When planar-constrained hexagonal h-AlN with 16.7% of the cations replaced by Mg and 16.7% by Zr (in-plane lattice fixed to that of wurtzite (0001) at +2% biaxial strain, one Al$_{32}$Mg$_8$Zr$_8$N$_{48}$ special quasirandom structure) is calculated with HSE06 on r2SCAN+rVV10 geometries (remark: this method missed its lab check), the theoretical band gap (counting any defect levels) is 1.69 eV.
We ran RPBE//rev-vdW-DF2 on the reaction CH3C(CH3)N* → CH3CCH3* + N* on Al-terminated Ni2Al3(10-11) (remark: not checked against measurements) and found that its reaction energy (each species adsorbed separately) is -0.93 eV.
When an O atom (bonded to 1 In and 2 Ga at 1.81 to 2.27 Å) in amorphous ternary oxide containing indium and gallium in a mole ratio of 1 to 1 (quenched, defect-free, sample ID 7) is calculated with HSE06 on r2SCAN geometries (remark: such values missed their lab check; a learned potential made the glass), the quadrupole coupling C_Q of ¹⁷O is 4.06 MHz.
We ran r2SCAN-D4//ωB97X-D3(BJ) on the gas-phase dissociation W(CO)4(PMe3) → W(CO)3(PMe3) + CO (remark: not checked against measurements) and found that its bond dissociation energy at 0 K is 2.17 eV.
We ran HSE06 hybrid DFT on As incorporated on the Si sublattice neighboring Cl incorporated on the C sublattice in 4H-SiC (4H polytype, charge +1, spin 1/2, on the hexagonal site of C and the hexagonal site of Si, about Cs symmetry, nucleus: C with 4 Si at 1.83 to 1.90 Å, 1.83 Å from the atom with the most spin) and found that its isotropic ¹³C hyperfine coupling a is 28.1 MHz, its axial ¹³C hyperfine coupling b (A∥ = a + 2b) is 1.39 MHz, its net spin on the atom (in its Voronoi cell) is 0.028 electrons, its net s spin on the atom (in its PAW sphere) is 0.004 electrons and its net p spin on the atom (in its PAW sphere) is 0.001 electrons.
When an additional platinum atom in the amorphous HfO$_2$ matrix (charge state q = +2, electron chemical potential at midgap, average over the cells' most stable sites) is calculated with r2SCAN meta-GGA (remark: not checked against measurements; a learned potential made the glass; the glass settled further in some cells), the solution energy (against bulk Pt) is 2.79 eV and the solution energy (against a free Pt atom) is -2.88 eV.
When the ligand transfer O* + SO2Cl2 → O-SO2Cl* + Cl*, which hands Cl to a top W atom (originally bonded to 5 O) on bare monoclinic WO3(001) (1.08 nm² cell) is calculated with HSE06-D3(BJ)//r2SCAN+rVV10 (remark: not checked against measurements), the activation barrier (from the adsorbed state) is 2.39 eV, the transition-state energy (relative to the separated reactants) is 1.54 eV, the reverse barrier is 2.36 eV and the overall barrier (largest rise from any state to a later one) is 2.39 eV.
When an additional gallium atom in the amorphous Ta$_{50}$C$_{25}$N$_{25}$ matrix (geometry-optimized from the largest cavities, site average) is calculated with RPBE on r2SCAN geometries (remark: the same calculation in r2SCAN missed its lab check; a learned potential made the glass; the glass settled further at some sites; single hops understate the barrier to diffusion), the barrier of the easiest single hop is 2.12 eV and the solution energy at the easiest hop's saddle (against bulk Ga) is 3.04 eV.
We ran transition-state theory with Eckart tunneling on PW6B95-D3(BJ)//ωB97X-D3(BJ) on the gas-phase protolysis YCp3 + N2H4 → Y(NH2NH)Cp2 + CpH (remark: the same calculation in ωB97M-V missed its lab check on rates) and found that its log10 of the rate constant in cm³ molecule⁻¹ s⁻¹ (100 °C, high-pressure limit) is -22.2, its log10 of the rate constant in cm³ molecule⁻¹ s⁻¹ (200 °C, high-pressure limit) is -20.5, its log10 of the rate constant in cm³ molecule⁻¹ s⁻¹ (300 °C, high-pressure limit) is -19.3 and its log10 of the rate constant in cm³ molecule⁻¹ s⁻¹ (400 °C, high-pressure limit) is -18.4.
When the reaction CF3C(O)O* → CF2C(O)O* + F* on Ir(111) precovered with 7.8 F per nm² (1.03 nm² cell) is calculated with harmonic transition-state theory on rev-vdW-DF2 (remark: this method missed its lab check on clean surfaces' barriers), the log10 of the forward rate constant in s⁻¹ (200 °C) is -1.1, the log10 of the forward rate constant in s⁻¹ (300 °C) is 1.3, the log10 of the forward rate constant in s⁻¹ (400 °C) is 3.0 and the log10 of the backward rate constant in s⁻¹ (300 °C, per site at unit coverages) is 9.2.
When an O atom (bonded to 4 Ga; 2.56 Å from the defect) at interstitial H (charge +1; as a hydroxyl; nearest metals Ga at 2.3 Å, Ga at 2.5 Å, Ga at 2.6 Å, In at 2.8 Å and In at 2.9 Å) in amorphous ternary oxide containing indium and gallium in a mole ratio of 1 to 2 is calculated with LAK on r2SCAN geometries (remark: such values missed their lab check; a learned potential made the glass), the quadrupole coupling C_Q of ¹⁷O is 2.34 MHz.
When Ti incorporated on the Al sublattice in AlAs (total magnetic moment 0 μB for q = +1 and 1 μB for q = 0) is calculated with DD-r2SCAN (remark: such values missed their lab check), the emission width at 0 K (electron capture at charge +1) is 0.17 eV and the emission width at 0 K (hole capture at charge 0) is 0.17 eV.
We ran PBEsol + Landauer transport on Zn at the Σ9 (114)[1$\bar{1}$0] symmetric tilt grain boundary in bcc W (on W sites, solute coverage 2.35 atoms/nm²) (remark: the same calculation in r2SCAN missed its lab check on pure metals' clean boundaries; may not be converged) and found that its specific resistance added to the clean boundary's is -0.020 fΩ m², its specific resistance is 1.21 fΩ m², its mean electron reflection probability is 53.5 % and its Landauer conductance per area is 0.4429 ×10¹⁵ S/m².
We ran ωB97M-V/C-PCM//B3LYP-D4 on aqueous Si-N scission of SiH(OH)$_2$-NHSiH$_3$ (SiN cluster model) by 2 HF (3 extra explicit H2O, [preassociated etchant] = 1 M, associative mechanism) (remark: this method missed its lab check; ωB97M-V's Si-N barriers are far below those from measured etch rates) and found that its Gibbs energy barrier at 25 °C (largest rise from the reactants or any minimum reached first) is 48.3 kJ/mol and its log10 of the Eyring rate per bond in s⁻¹ (25 °C, 1 mol/L of preassociated etchant) is 4.3.
When the gas-phase insertion BBr3 + SiF2 → BBr2SiBrF2 is calculated with r2SCAN-D4//ωB97X-D3(BJ), the reaction enthalpy at 298 K is -168.8 kJ/mol.
When randomly placed Re atoms on Rh sites in Rh in Fm-3m (12.0 per 100 lattice sites) is calculated with DFT (PBEsol), the density of states at the Fermi level is 1.1 states/(eV atom).
When the reaction HfCl3* → HfCl2* + Cl* (further dissociation; following HfCl4 → HfCl3* + Cl*; the grafted Hf is bonded to one N of the surface) on bare cubic TaN(100), distorted (A = 1.54 nm² per surface cell) is calculated with transition-state theory on rev-vdW-DF2//r2SCAN+rVV10 (remark: not checked against measurements; its electronic state is in doubt; the ideal slab's distortion is peculiar to this cell), the log10 of the rate constant of crossing the barrier in s⁻¹ (100 °C) is 5.6, the log10 of the rate constant of crossing the barrier in s⁻¹ (200 °C) is 7.0, the log10 of the rate constant of crossing the barrier in s⁻¹ (300 °C) is 8.0 and the log10 of the rate constant of crossing the barrier in s⁻¹ (400 °C) is 8.7.
When substitutional boron on the carbon site in the vicinity of the polar-face 4H-SiC/SiO$_2$ interface (in 4H-SiC at a depth of 1.3 Å from its Si-face (0001) interface with SiO$_2$ (no. 1), 4 Si in the site's first shell) is calculated with HSE06 hybrid DFT (remark: one site in one model; one charge is only metastable; includes a wider rearrangement of the stack; this method missed its lab check), the transition level above valence band of 4H-SiC (+1/0) is -0.84 eV, the transition level below conduction band of 4H-SiC (+1/0) is 3.98 eV, the transition level above valence band of amorphous SiO2 (+1/0) is 1.32 eV and the transition level below conduction band of amorphous SiO2 (+1/0) is 6.15 eV.
We ran PBEsol on r2SCAN+rVV10 geometries on a short-circuited TiN(111)/Hf$_{0.5}$Zr$_{0.5}$O$_2$(001)/TiN(111) capacitor with a polar Pca2_1 film and Ti-terminated electrodes (8 cation planes thick, ordered alloy, rock-salt TiN strained to fit the film, abrupt single-domain model, polarization counted from cubic fluorite, with W in place of all the outermost cations and 1 O added for each outermost cation at its top interface, polarized away from the top interface) (remark: the same calculation in HSE06 missed its lab check; the film became distorted at an interface) and found that its electron barrier (interface that the polarization points away from) is 1.94 eV, its electron barrier (interface that the polarization points toward) is 0.27 eV, its hole barrier (interface that the polarization points away from) is 2.09 eV and its hole barrier (interface that the polarization points toward) is 3.76 eV.
When Li incorporated on the Ga sublattice neighboring Sn incorporated on the Ga sublattice in β-Ga$_2$O$_3$ in C2/m (ground-state configuration in each charge state) is calculated with HSEsol (remark: not checked against measurements), the relaxation volume (charge +1, Fermi level at the valence band top) is 8.7 Å³ and the relaxation volume (charge +1, Fermi level at the conduction band bottom) is 15.8 Å³.
We ran optB88-vdW//rev-vdW-DF2 on IrCl(CO)$_3$* on Si-terminated IrSi(011) (b < a < c) at a preadsorbed H coverage of 10.2 nm⁻² (in-plane cell area 1.57 nm²) (remark: the same calculation in rev-vdW-DF2 missed its lab check on clean surfaces; the layer rearranges into a higher form than its reference, and a lower one may exist; an adsorbed state may be short-lived; it may split as it lands) and found that its change in adsorption energy from the clean surface (positive if weaker) is 0.99 eV.
When a Te vacancy defect in ZnTe (total magnetic moment 0 μB for q = +2 and 1 μB for q = +1) is calculated with DD-r2SCAN (remark: one charge is never the lowest (negative U); such values missed their lab check), the vertical emission energy if radiative (electron capture at charge +2) is 0.26 eV, the vertical photoionization energy (electron release from charge +1) is 1.85 eV, the vertical emission energy if radiative (hole capture at charge +1) is 0.64 eV and the vertical photoionization energy (hole release from charge +2) is 2.23 eV.
We ran rev-vdW-DF2 on Zr(NEtMe)4 adsorbed on bare TiN(111), ending in Ti (coverage 0.68 per nm², intact) (remark: may include a change of the slab's magnetic state; at best metastable, as a reacted form is lower in r2SCAN+rVV10) and found that its shortest bond from adsorbate N to surface Ti is 2.23 Å.
We ran r2SCAN meta-GGA on W self-diffusion along the coincidence interface of W(001) with TiN(001) (surface cell ratio 8:9, misorientation 45°, ε1 = -0.2% and ε2 = -0.2% in TiN) (remark: this method missed its lab check; an idealized interface) and found that its migration barrier of the W vacancy (along [010]) is 2.91 eV and its migration barrier of the W vacancy (along [-100]) is 2.91 eV.
When an O vacancy holding one H in amorphous In-Si oxide (In:Si = 5:1) (mean over sites) is calculated with HSE06 hybrid DFT (remark: a learned potential made the glass; not checked against measurements; leaves out levels buried in the valence band, so may be too shallow; some of its traps are shallow in r2SCAN, and may ionise in a larger cell), the filled Kohn-Sham defect level relative to the conduction band minimum (charge -1) is -0.63 eV.
We ran RPBE//rev-vdW-DF2 on adsorbed SiH$_3$CH$_3$ on the Si-terminated (111) surface of C54-phase TiSi$_2$ at a preadsorbed Si coverage of 8.8 atoms nm⁻² (in-plane cell area 1.36 nm²) (remark: the same calculation in rev-vdW-DF2 missed its lab check on clean surfaces; it binds differently on the clean surface) and found that its change in adsorption energy from the clean surface (positive if weaker) is -0.02 eV.
When diffusive transport of carbon in the bulk of molybdenum is calculated with RPBE (remark: the same calculation in r2SCAN missed its lab check), the energy of the substitutional C above the most stable state of C there is 1.24 eV and the energy of the interstitial C above the most stable state of C there is 0.00 eV.
We ran DFT (PBEsol) on ZrO$_2$:Ca (6.25 cat%) in the monoclinic P21/c phase with compensating V_O on 3.12% of sites (epitaxially strained to the (001) plane of the polar phase at 0% biaxial strain, in its own lowest-energy orientation, single Zr$_{30}$Ca$_2$O$_{62}$ SQS) (remark: not checked against measurements) and found that its theoretical band gap (counting any defect levels) is 3.46 eV.
When the reaction O-H* + TiCl4 → O-TiCl3* + HCl (first ligand exchange) on hydroxylated anatase TiO$_2$(001) (4.7 terminal OH nm⁻²) (A = 1.28 nm² per surface cell) is calculated with RPBE//r2SCAN+rVV10 (remark: not checked against measurements), the reaction energy (from the separated reactants to the separated products, at the best site found) is 0.65 eV.
When the ligand transfer O* + GeF4 → O-GeF3* + F*, which hands F to a top Hf atom (originally bonded to 6 O) on bare ($\bar{1}$11) surface of monoclinic HfO$_2$ (surface area of 1.31 nm² per cell) is calculated with r2SCAN+rVV10 (remark: not checked against measurements; the ligand ends on another atom), the reaction energy (from the separated reactants to the product, at the best site found) is -3.27 eV.
When H incorporated on the O sublattice in MgZnO$_2$ in Pmc2$_1$ (ordered alloy, lattice site 2a, coordination shell Mg ×2, Zn ×2 at avg. 1.98 Å, μ$_i$ = μ$_i$(pure element)) is calculated with r2SCAN with HSE06 band edges (remark: not checked against measurements), the formation energy with Fermi level in mid gap is 3.53 eV and the most stable charge with Fermi level in mid gap is 1 e.
We ran binary-encounter-Bethe (BEB) theory on G0W0 levels//ωB97X-D3(BJ) on gaseous SiBr3 (name: tribromosilyl radical) (remark: this method missed its lab check) and found that its peak total electron-impact ionization cross section is 15.9 Å².